A complex of Te on the As site and Zn on the Ga site in gallium(III) arsenide (charge state 0) was studied in r2SCAN meta-GGA, where its 3-atom average of the As net atomic charge (Bader) at 3.0 Å from the defect center equals -0.68 e, its 3-atom average of the Ga net atomic charge (Bader) at 3.4 Å from the defect center equals 0.65 e, its 5-atom average of the Ga net atomic charge (Bader) at 4.2 Å from the defect center equals 0.67 e and its 3-atom average of the Ga net atomic charge (Bader) at 5.0 Å from the defect center equals 0.67 e.

Within r2SCAN meta-GGA, Ir on the Ga site in CuAu-I ordered InGaAs$_2$ (P$\bar{4}$m2) (In and Ga in alternate (001) planes (the real alloy is mostly random), charge +2, atom: As with 1 Ir at 2.37 Å, 1 Ga at 2.56 Å and 2 In at 2.70 Å, 2.4 Å from the defect) is found to have a ground-state Bader charge of As of -0.36 e and a change in As Bader charge relative to the perfect crystal of 0.33 e.